Calculated properties

[r²SCAN ΔSCF] amorphous InGaZnO4, In atom (neighbours O at 2.16, 2.18, 2.23 and 2.24 Å; H at 1.85 Å; nearest metal Ga at 3.16 Å; 1.85 Å from the defect) at interstitial H (charge -1; as H on metal; nearest metals In at 1.8 Å, In at 1.9 Å, Ga at 3.1 Å, Ga at 3.2 Å and Zn at 3.4 Å) (remark: not checked against measurements; a learned potential made the glass; usually not the lowest form at this charge; includes a lasting rearrangement of the glass; without the cell's charged background, about 0.2 eV higher per unit of positive charge): ΔBE(In 3d) relative to the In mean in the defect-free film = 0.09 eV
[HSE06 ΔSCF on r²SCAN geometries] amorphous In-Ga-Zn oxide (In:Ga:Zn = 1:3:2), metal with a share of the trapped electrons at an O vacancy holding one H (charge -1; with two electrons trapped on metals) (remark: not checked against measurements; a learned potential made the glass; without the cell's charged background, about 0.2 eV higher per unit of positive charge; some sites may ionize in a larger cell; some sites include a lasting rearrangement of the glass; most sites are probably less stable than at charge +1): In 3d XPS binding-energy shift from the element's average in the defect-free film (mean over 10 In-occupied sites) = -0.54 eV, minimum In 3d core-level shift (CLS) across 10 In sites, referenced to the mean In binding energy in the defect-free film = -1.10 eV, In 3d core-level shift (CLS) from the mean In 3d BE of the defect-free film, maximum across the 10 sites that are In = -0.20 eV, ΔE_B(In 3d) relative to the In average in the defect-free film (mean of the 3 sites coordinated to 3 O) = -0.54 eV, ΔE_B(In 3d) relative to the In average in the defect-free film (mean of the 7 sites coordinated to 4 O) = -0.54 eV
[r²SCAN ΔSCF on HSE06 geometries] a-HfO2/a-InGaZnO4 stack, In atom (bonded to 5 O at 2.04 to 2.26 Å; 1.4 Å into the amorphous InGaZnO4 from the interface) in a stack (remark: atoms' shifts narrowly missed their lab check; one small model of the interface): In 3d core-level shift with respect to the mean binding energy in the a-InGaZnO4 interior = -0.22 eV
[LAK ΔSCF on r²SCAN geometries] amorphous 2:1:2 indium-gallium-zinc oxide, In atom (neighbours O at 2.09, 2.11, 2.12, 2.19 and 2.24 Å; nearest metal Ga at 3.25 Å; 2.36 Å from the defect) at an O vacancy (charge +2; the missing O was bonded to 2 In, 1 Ga and 1 Zn; nearest metals Zn at 2.0 Å, Ga at 2.4 Å, In at 2.4 Å, In at 2.4 Å and Zn at 3.2 Å) (remark: not checked against measurements; a learned potential made the glass; includes a lasting rearrangement of the glass; without the cell's charged background, about 0.2 eV higher per unit of positive charge): ΔBE(In 3d) relative to the In mean in the defect-free film = 0.68 eV
[HSE06 ΔSCF on r²SCAN geometries] CuAu-I ordered In0.5Ga0.5As, (C_As–C_As) defect complex, In and Ga in alternate (001) planes (the real alloy is mostly random), charge +2, atom: In with 2 C at 2.64 to 3.11 Å, 2 As at 2.70 to 2.80 Å and 1 In at 3.07 Å, 2.0 Å from the defect (remark: such values missed their lab check, which had only other elements; one k-point can split like atoms by about 0.3 eV): In 3d XPS chemical shift relative to the defect-free host = 0.81 eV
[HSE06 ΔSCF] a-SiO2/a-InGaZnO4 stack, In atom (bonded to 4 O at 1.95 to 2.19 Å; 3.0 Å from the defect's centre; 0.4 Å into the amorphous SiO2 from the interface) at an O vacancy with added F (charge +1; 1.3 Å into the amorphous InGaZnO4 from the interface) in a stack (remark: atoms' shifts narrowly missed their lab check; one small model of the interface; includes a wider rearrangement of the stack; includes this model's interface dipole): E_B − ⟨E_B⟩ for In 3d (average taken inside the amorphous InGaZnO4 without the defect) = 0.97 eV
[HSE06 ΔSCF on r²SCAN geometries] amorphous 1:3:6 indium-gallium-zinc oxide, In atom (neighbours O at 2.07, 2.14, 2.14, 2.18 and 2.22 Å; nearest metal Zn at 3.04 Å), pristine structure from quench run 3 (remark: not checked against measurements; a learned potential made the glass): ΔBE(In 3d) relative to the In mean in the defect-free film = 0.19 eV
[HSE06 ΔSCF on r²SCAN geometries] amorphous 2:2:1 indium-gallium-zinc oxide, In atom (with a share of the trapped electrons; neighbours O at 2.20, 2.21, 2.24 and 2.25 Å; nearest metal In at 2.85 Å; 3.6 Å from the defect) at interstitial H (charge -1; as a hydroxyl; nearest metals Ga at 2.4 Å, In at 2.6 Å, In at 2.6 Å, In at 2.6 Å and In at 2.9 Å) (remark: not checked against measurements; a learned potential made the glass; it may ionize in a larger cell; metals trap two of the electrons, and in HSE06 such forms are almost never as stable as charge +1; without the cell's charged background, about 0.2 eV higher per unit of positive charge): ΔBE(In 3d) relative to the In mean in the defect-free film = -0.61 eV
[LAK ΔSCF on r²SCAN geometries] amorphous 4:2:3 indium-gallium-zinc oxide, nearest metal to an H on metal at an O vacancy holding one H (charge +1) (remark: not checked against measurements; a learned potential made the glass; without the cell's charged background, about 0.2 eV higher per unit of positive charge): In 3d XPS binding-energy shift from the element's average in the defect-free film (mean over 7 In-occupied sites) = 0.15 eV, minimum In 3d core-level shift (CLS) across 7 In sites, referenced to the mean In binding energy in the defect-free film = -0.29 eV, In 3d core-level shift (CLS) from the mean In 3d BE of the defect-free film, maximum across the 7 sites that are In = 0.70 eV, In 3d core-level shift (CLS) from the mean In 3d binding energy of the defect-free film, averaged over the 4 sites with 4 O and 1 H nearest neighbours = 0.27 eV, In 3d core-level shift (CLS) from the mean In 3d binding energy of the defect-free film, averaged over the 3 sites with 5 O and 1 H nearest neighbours = -0.02 eV
[LAK ΔSCF on r²SCAN geometries] glassy In2O3, In atom (with a share of the trapped electrons; neighbours O at 2.08, 2.13, 2.17 and 2.59 Å; nearest metal In at 2.89 Å; 1.43 Å from the defect) at an O vacancy holding one H (charge -1; as H on metal; the missing O was bonded to 3 In; nearest metals In at 1.4 Å, In at 1.9 Å, In at 2.3 Å, In at 3.1 Å and In at 3.8 Å) (remark: not checked against measurements; a learned potential made the glass; metals trap two of the electrons, and in HSE06 such forms are almost never as stable as charge +1; without the cell's charged background, about 0.2 eV higher per unit of positive charge): ΔBE(In 3d) relative to the In mean in the defect-free film = -0.10 eV
[LAK ΔSCF on r²SCAN geometries] amorphous 2:1:1 indium-gallium-zinc oxide, In atom (neighbours O at 2.02, 2.08, 2.12, 2.13 and 2.15 Å; nearest metal In at 3.12 Å), pristine structure from quench run 7 (remark: not checked against measurements; a learned potential made the glass): ΔBE(In 3d) relative to the In mean in the defect-free film = -0.14 eV
[LAK ΔSCF on r²SCAN geometries] amorphous indium-zinc oxide (5:1 In:Zn), In atom (with a share of the trapped electrons; neighbours O at 2.04, 2.06, 2.08 and 2.13 Å; nearest metal In at 3.02 Å; 2.73 Å from the defect) at an O vacancy (charge 0; the missing O was bonded to 3 In and 1 Zn; nearest metals In at 1.8 Å, Zn at 2.4 Å, In at 2.6 Å, In at 2.7 Å and In at 3.0 Å) (remark: not checked against measurements; a learned potential made the glass; it may ionize in a larger cell): ΔBE(In 3d) relative to the In mean in the defect-free film = 0.31 eV
[LAK ΔSCF on r²SCAN geometries] amorphous indium-gallium oxide (1:1 In:Ga), In atom (neighbours O at 2.05, 2.06, 2.08 and 2.09 Å; nearest metal In at 3.29 Å; 2.22 Å from the defect) at an O vacancy (charge +2; the missing O was bonded to 3 In and 1 Ga; nearest metals In at 2.2 Å, Ga at 2.3 Å, In at 2.5 Å, In at 2.6 Å and Ga at 3.8 Å) (remark: not checked against measurements; a learned potential made the glass; without the cell's charged background, about 0.2 eV higher per unit of positive charge): ΔBE(In 3d) relative to the In mean in the defect-free film = 0.88 eV
[LAK ΔSCF on r²SCAN geometries] amorphous 5:1:6 indium-gallium-zinc oxide, In atom (neighbours O at 2.08, 2.12, 2.13, 2.15, 2.26 and 2.46 Å; nearest metal Zn at 3.02 Å), pristine structure from quench run 4 (remark: not checked against measurements; a learned potential made the glass): ΔBE(In 3d) relative to the In mean in the defect-free film = -0.28 eV
[r²SCAN ΔSCF] amorphous 10:1:1 indium-gallium-zinc oxide, In atom (neighbours O at 2.05, 2.15, 2.16 and 2.18 Å; H at 1.84 Å; nearest metal In at 3.21 Å; 1.84 Å from the defect) at interstitial H (charge -1; as H on metal; nearest metals In at 1.8 Å, In at 1.9 Å, Ga at 3.1 Å, Ga at 3.3 Å and In at 3.3 Å) (remark: not checked against measurements; a learned potential made the glass; usually not the lowest form at this charge; includes a lasting rearrangement of the glass; without the cell's charged background, about 0.2 eV higher per unit of positive charge): ΔBE(In 3d) relative to the In mean in the defect-free film = -0.16 eV
[HSE06 ΔSCF] Al2O3-covered, cation-terminated In0.5Ga0.5As(001), In atom (bonded to 3 As at 2.68 to 2.75 Å and 1 In at 3.07 Å; 2.1 Å from the defect's centre; 6.8 Å into the In0.5Ga0.5As from the interface) at an As vacancy (charge +1; 7.9 Å into the In0.5Ga0.5As from the interface) in a stack (remark: atoms' shifts narrowly missed their lab check; one small model of the interface; the alloy is an ordered stand-in): defect-induced shift in the In 3d binding energy of the same atom = 0.20 eV